| crystal | space group | system | functional | remark | result |
|---|---|---|---|---|---|
| RuFe<sub>7</sub> | #187 | at 4 GPa | r2SCAN+rVV10 | - | density of states within about 0.2 eV of the Fermi energy 1.041 states/eV per atom |
| GaNi<sub>6</sub>Si<sub>2</sub> | #189 | - | RPBE | - | density of states within about 0.2 eV of the Fermi energy 0.565 states/eV per atom |
| Pt<sub>2</sub>GeSi | #31 | under biaxial strain of -3% in the (001) plane | PBE | - | density of states within about 0.2 eV of the Fermi energy 0.256 states/eV per atom; total energy per atom referenced to zero strain 22.29 meV/atom; average in-plane stress (tensile positive) -7.402 GPa |
| Mo<sub>2</sub>N | #166 | applied [0001]–[1-100] shear of +1.12% | RPBE | - | density of states within about 0.2 eV of the Fermi energy 0.564 states/eV per atom; average v<sub>F</sub> 4.113 10⁵ m/s |
| rock-salt GeC | Fm-3m | - | r2SCAN | - | density of states within about 0.2 eV of the Fermi energy 0.386 states/eV per atom; average v<sub>F</sub> 7.134 10⁵ m/s |
| MoWGeSi<sub>3</sub> | #38 | - | PBE | doubtful | density of states within about 0.2 eV of the Fermi energy 0.106 states/eV per atom |
| Ru | - | - | LDA | - | density of states within about 0.2 eV of the Fermi energy 0.763 states/eV per atom; average v<sub>F</sub> 7.047 10⁵ m/s |
| SnTaS<sub>4</sub> | - | nanosheet, in-plane uniaxial ε = +1.5%, ⊥ shortest lattice translation | PBEsol | - | density of states within about 0.2 eV of the Fermi energy 0.415 states/eV per atom; total energy per atom referenced to zero strain 1.756 meV/atom; 2D uniaxial stress σ (positive in tension) 1.029 N/m |
| cubic Laves phase Pd<sub>2</sub>Ca | - | at 4.5 GPa | PBE | - | density of states within about 0.2 eV of the Fermi energy 0.567 states/eV per atom |
| Al3B5C | Amm2 | -3% biaxial strain in the (001) plane | LDA | - | density of states within about 0.2 eV of the Fermi energy 0.163 states/eV per atom |
| MgCuPCl | P4/mmm | - | r2SCAN | - | density of states within about 0.2 eV of the Fermi energy 0.651 states/eV per atom |
| Sc4C3N | Pm-3m | - | r2SCAN | - | density of states within about 0.2 eV of the Fermi energy 0.580 states/eV per atom |
| TiHfGe<sub>2</sub>Si<sub>2</sub> | #22 | - | PBEsol | - | density of states within about 0.2 eV of the Fermi energy 0.341 states/eV per atom |
| cubic perovskite FeLaO<sub>3</sub> | - | at 4 GPa | LAK | - | density of states within about 0.2 eV of the Fermi energy 0.226 states/eV per atom; DOS spin polarization near E<sub>F</sub> -17.53 % |
| LiAg2 | Fd-3m | - | WC | - | density of states within about 0.2 eV of the Fermi energy 0.323 states/eV per atom |
| FeRuBi<sub>2</sub>O<sub>6</sub> | #12 | at 3 GPa | PBEsol | - | density of states within about 0.2 eV of the Fermi energy 0.616 states/eV per atom; DOS spin polarization near E<sub>F</sub> -31.71 %; largest single-site spin moment (m<sub>max</sub>) 2.838 μB |